Q: What does transition-state theory on optB88-vdW//r²SCAN+rVV10 give for the reaction [C4H9O3P]H* + Ru(EtCp)2 → [C4H9O3P]Ru(EtCp)* + EtCpH (Ru(EtCp)2 = bis(ethylcyclopentadienyl)ruthenium) at a full inhibitor layer of butylphosphonic acid (bound by BuPO3H2 + H* → PC4H10O3* + H2; 5.1 per nm²), less one molecule per cell, on Si(100) (2×1) reconstructed surface with every dimer atom capped by one H (supercell area 1.18 nm², p_gas = 10 Pa) (remark: not checked against measurements; with estimated vibrations)?
A: The log10[k_des(product) (s⁻¹)] at 250 °C is 9.8.

Q: What does transition-state theory on HSE06-D3(BJ)//r²SCAN+rVV10 give for the reaction O-H* + Ru(EtCp)2 → O-Ru(EtCp)* + EtCpH (Ru(EtCp)2 = bis(ethylcyclopentadienyl)ruthenium) at a full inhibitor layer of butanoic acid (bound by nPrCOOH + OH* → C4H7O2* + H2O; 3.4 per nm²), less one molecule per cell, on amorphous SiO₂ surface with an OH density of 4.1 nm⁻² (supercell area 1.45 nm², p_gas = 10 Pa) (remark: not checked against measurements; one patch of a glass that a learned potential made; the separated products may be too high; the slab has a lower form; with estimated vibrations)?
A: The log10[k_des(product) (s⁻¹)] at 250 °C is 12.9.

Task: estimate the transition-state theory on rev-vdW-DF2//r²SCAN+rVV10 result for the reaction [O]* + Ru(tmm)(CO)3 → [O]Ru(tmm)(CO)2* + CO (Ru(tmm)(CO)3 = tricarbonyl(trimethylenemethane)ruthenium) at a full inhibitor layer of acetic acid (bound by AcOH → C2H3O* + O* + ½ H2; 3.9 per nm²), less one molecule per cell, on clean Mo(110) (supercell area 1.54 nm², p_gas = 10 Pa) (remark: not checked against measurements; with estimated vibrations).
Answer: log10[k_des(product) (s⁻¹)] at 250 °C -0.9

Task: estimate the transition-state theory on r²SCAN+rVV10 result for the reaction O-H* + InMe3 → O-InMe2* + CH4 (InMe3 = trimethylindium) at a full inhibitor layer of aniline (bound by aniline + OH* → C6H6N* + H2O; 4.2 per nm²), less one molecule per cell, on amorphous HfO₂ surface with an OH density of 6.7 nm⁻² (supercell area 1.19 nm², p_gas = 10 Pa) (remark: not checked against measurements; one patch of a glass that a learned potential made; with estimated vibrations).
Answer: log10[k_des(product) (s⁻¹)] at 250 °C 12.1 and log10 of the probability of reaction per gas-surface collision at 250 °C -2.6

Task: estimate the transition-state theory on optB88-vdW//r²SCAN+rVV10 result for the reaction [C4H10O3P]H* + Ru(EtCp)2 → [C4H10O3P]Ru(EtCp)* + EtCpH (Ru(EtCp)2 = bis(ethylcyclopentadienyl)ruthenium) at a full inhibitor layer of butylphosphonic acid (bound by BuPO3H2 + OH* → PC4H10O3* + H2O; 4.5 per nm²) on hydroxylated monoclinic ZrO2(-111), with 4.5 bridging OH per nm² (1.33 nm² cell, gas at 10 Pa) (remark: not checked against measurements; the reference layer relaxed to a lower form; with estimated vibrations).
Answer: log10[k_des(product) (s⁻¹)] at 250 °C 7.0

Task: estimate the transition-state theory on HSE06-D3(BJ)//r²SCAN+rVV10 result for the reaction Ru(PhEt)(Et-chd) → Ru(PhEt)* + Et-chd (Ru(PhEt)(Et-chd) = (1-ethyl-1,4-cyclohexadiene)(ethylbenzene)ruthenium) on amorphous Si3N4 with 4.3 F and 4.3 NH per nm² (1.16 nm² cell, gas at 10 Pa) (remark: not checked against measurements; its edge-sharing tetrahedra may be unusually reactive; one patch of a glass that a learned potential made; the slab has a lower form).
Answer: log10[k_des(product) (s⁻¹)] at 250 °C 12.7

Task: estimate the transition-state theory on r²SCAN+rVV10 result for the reaction O-H* + ZnEt2 → O-ZnEt* + C2H6 (ZnEt2 = diethylzinc) at a full inhibitor layer of (dimethylamino)trimethylsilane (bound by SiMe3(NMe2) + H* → SiC3H9* + C2H7N; 2.7 per nm²), less one molecule per cell, on amorphous Al₂O₃ surface with an OH density of 7.2 nm⁻² (supercell area 1.11 nm², p_gas = 10 Pa) (remark: not checked against measurements; one patch of a glass that a learned potential made; the slab has a lower form; with estimated vibrations).
Answer: log10[k_des(product) (s⁻¹)] at 250 °C 12.0 and log10 of the probability of reaction per gas-surface collision at 250 °C 0.0

Q: What does transition-state theory on r²SCAN+rVV10 give for the reaction Mo(NtBu)2(NMe2)* + H2 → MoH(NtBu)2* + HNMe2 on wurtzite CoO(0001) with 5.7 bridging OH per nm² (a model of cobalt's native oxide), carrying the product of O-H* + Mo(NtBu)2(NMe2)2 → O-Mo(NtBu)2(NMe2)* + HNMe2 (supercell area 1.40 nm², p_gas = 10 Pa) (remark: not checked against measurements; the reference surface relaxed to a lower form; with estimated vibrations)?
A: The log10[k_des(product) (s⁻¹)] at 250 °C is 7.4 and the log10 of the probability of reaction per gas-surface collision at 250 °C is -13.2.